Calculated properties

Within DFT (PBE), GeSn5N8 [No. 6] (+3% (001) biaxial strain) is found to have a longest distance from Ge to its first shell of neighbours of 1.998 Å and a strain normal to the (001) plane of -2.878 %.
InSnTe2 [No. 123] (+0.5% (001) biaxial strain) was studied in DFT-LDA (remark: without LO-TO splitting), where its highest zone-center phonon equals 108 cm-1.
Within DFT (PBEsol), Ga5P4As [No. 82] is found to have a formation energy of -0.4 eV/atom.
NaCuS [No. 129] was studied in GW (G0W0@PBEsol), where its calculated band gap equals 0.9 eV.
Y2TaNbO8 [No. 5] ((010) biaxial strain, ε_∥ = +2.25%, ε_⊥ = 0) was studied in DFT (PBE), where its mean in-plane stress, positive in tension equals 7.580 GPa.
Y6AlGaC2 [Fm-3m] was studied in r2SCAN+rVV10, where its longitudinal speed of sound in a polycrystal equals 6.175 km/s, its transverse speed of sound in a polycrystal equals 3.885 km/s and its elastic Debye temperature equals 447.9 K.
AuAg2Cu2In7 [P2] (at 4 GPa) was studied in PET-OMAD-S (machine-learned potential), where its volume equals 19 Å³/atom.
Hf3ZrO8 [No. 121] was studied in SevenNet-l3i5 (machine-learned potential), where its formation energy equals -3.5 eV/atom.
Experimentally, TaN (hcp) has a Young's modulus of 575.6 GPa. Within PET-OMat-S (machine-learned potential), delta-TaN [No. 225] is found to have a shear modulus (Hill average) of 73.58 GPa, a Young's modulus (Hill average) of 203.9 GPa, an elastic constant C11 of 599.5 GPa, an elastic constant C12 of 145.6 GPa, an elastic constant C44 of 26.25 GPa and a Poisson's ratio (Hill average) of 0.386.
MnFe2Si [Fm-3m] was studied in DFT (PBEsol), where its formation energy equals -0.4 eV/atom.
Cu6ZnGe [P-6m2] (+2% uniaxial strain along [0001], other dimensions held) was studied in DFT-LDA, where its calculated band gap equals 0.0 eV.
WMoS3Se [No. 156] (-2.4% uniaxial deformation along [0001]) was studied in HSE06@PBE, where its calculated smallest direct gap equals 1.940 eV.
SnSiO4 [No. 4] was studied in PW91 (remark: doubtful), where its hole mass (harmonic mean over directions) equals 5.366 m_e.
Within MACE-MPA-0+D3(BJ) (machine-learned potential), Cd8S4Se3Te [No. 6] (+2% uniaxial deformation along [001]) is found to have an energy relative to the unstrained cell of 1.637 meV/atom and a uniaxial stress, positive in tension of 0.956 GPa.
Within HSE06@PBE, Hf2S3Se [P-3m1] is found to have a calculated band gap of 1.3 eV.
Within MACE-MPA-0 (machine-learned potential), PbSn4S5 [No. 139] is found to have a lowest optical phonon at the zone centre (negative if imaginary) of -56.37 cm⁻¹.
Within PBE+U, Gd3Ru8B2C4 [No. 69] is found to have a formation energy of -0.2 eV/atom.
Within DFT (r2SCAN), Ga3Al2P2As3 [No. 160] (remark: doubtful: it includes the strain energy of another functional's geometry) is found to have a formation energy of -0.6 eV/atom.
Within SevenNet-l3i5 (machine-learned potential), L12 Ag3In (+1.5% (110) biaxial strain) (remark: without LO-TO splitting) is found to have a highest zone-center phonon of 128 cm-1.
Within DFT (r2SCAN), SrAl2SnO6 [No. 121] is found to have a density of 5.730 g/cm³, a mean distance to the nearest neighbour of 1.981 Å, a lattice constant a of 5.282 Å, a lattice constant c of 7.401 Å and a mean distance from the Sn site to its 4 nearest neighbours of 2.099 Å.
Within DFT (PBE), Li2TaNbO6 [No. 146] (+2% (0001) biaxial strain) is found to have an energy relative to the unstrained cell of 8.052 meV/atom and a mean in-plane stress, positive in tension of 5.832 GPa.
Ga3AsP2O12 [C2] was studied in DFT (r2SCAN), where its lowest optical phonon at the zone centre (negative if imaginary) equals 50.09 cm⁻¹, its mean electronic relative permittivity equals 2.703 and its long-wavelength refractive index (mean over directions) equals 1.644.
Rb2Au2I3Cl3 [No. 42] was studied in DFT (PBE), where its electron effective mass equals 0.19 m_e.
Within DFT-LDA, Au2HgIn [No. 187] (P = 0.5 GPa) is found to have a volume of 21 Å³/atom.
As measured, Cu3Sn (ε) has a formation enthalpy of -31 kJ/mol (298 K). Cu3Sn [No. 194] was studied in PET-OMAD-S (machine-learned potential), where its formation energy equals 0.0 eV/atom.
Within CHGNet 0.3.0+D3(BJ) (machine-learned potential), AuAlCl4 [No. 12] (P = 4 GPa) is found to have a volume of 20 Å³/atom.
Within vdW-DF-cx, AuBiNF [P3m1] is found to have a density of states within about 0.2 eV of the Fermi level of 0.430 states/eV per atom and a mean Fermi velocity of 5.759 10⁵ m/s.
Within PBE+D3(BJ), TiSnS3Se [No. 156] is found to have a formation energy of -0.9 eV/atom.
Within DFT (PBE), GeSi2O6 [No. 21] (P = 3 GPa) is found to have a calculated band gap of 4.6 eV.
Within DFT (r2SCAN), brannerite-type ZnV2O6 (-0.8% (001) biaxial strain) is found to have an energy relative to the unstrained cell of 1.107 meV/atom and a mean in-plane stress, positive in tension of -1.822 GPa.
Within r2SCAN+rVV10, Sn4GeSe10 [No. 164] (remark: doubtful: the gap is so narrow that the bands may be inverted) is found to have an electron effective mass of 0.43 m_e.
Within rigid-ion Morse (force field), β-CuAlO2 ((010) biaxial strain, ε_∥ = +3%, ε_⊥ = 0) (remark: doubtful: it relaxed to a cell whose proportions differ from the given one's by over 8%) is found to have an energy relative to the unstrained cell of 19.49 meV/atom and a mean in-plane stress, positive in tension of 10.51 GPa.